rev-vdW-DF2 gives the TS for H hopping inward at Co(0001) in its ferromagnetic state (most weakly bound H adatom at a coverage of 10.5 atoms/nm² (5 per cell), the rest remaining adsorbed, between its most stable surface site and its most stable subsurface site within 2.15 Å of the surface) a height of H above the clean surface's top atoms of -0.18 Å, a distance from H to the nearest Co of 1.55 Å, a distance from H to the nearest other H of the layer of 2.77 Å, a Bader charge of H of -0.28 e and a change in the slab's magnetic moment of -1.5 μB. rev-vdW-DF2 predicts that the transition state for diffusion of H into the stepped Ru(101̄5) surface (the least strongly bound of 9.9 H/nm² adsorbed atoms (10 per cell), the others staying on the surface, on the path between its preferred site in the top 2.15 Å and its preferred site 2.15 to 4.3 Å below the surface) has a height of H above the clean surface's top atoms of -4.73 Å, a distance from H to the nearest Ru of 1.66 Å, a distance from H to the nearest other H of the layer of 5.29 Å and a Bader charge of H of -0.20 e. rev-vdW-DF2 predicts that the H adatom on Mo(111) (H coverage 9.7 atoms/nm² (5 per cell), most weakly bound adatom at its most stable site, the rest staying adsorbed) has a height of H above the clean surface's top atoms of 0.34 Å, a distance from H to the nearest Mo of 1.90 Å, a distance from H to the nearest other H of the layer of 2.56 Å and a Bader charge of H of -0.41 e.